{"formula": "Ru", "sg": "P63/mmc", "case": "decohesion at a (0001) layer of selenium atoms substituting for ruthenium, 1 Se per 4 primitive in-plane unit cells (planar density 3.95 × 10¹⁴ cm⁻²), electrically neutral cell, fracture plane between layers initially 2.13 Å apart", "xc": "r2SCAN+rVV10 on r2SCAN geometries", "remark": "the same calculation in r2SCAN missed its lab check", "change in relaxed cleavage energy per selenium atom (energy of segregation from the crystal to the cleaved surface, negative means embrittlement) [eV]": -2.99, "relaxed (W_sep − W_sep,pure)/W_sep,pure [%]": -28.9}